Calculated properties

We ran r2SCAN+SOC on a (100)-oriented tetragonal SrRhSn surface (space group P4/nmm) (9.0 Å film) (remark: doubtful: it includes the strain energy of another functional's geometry) and found that its surface energy per unit area is 0.71 J/m2.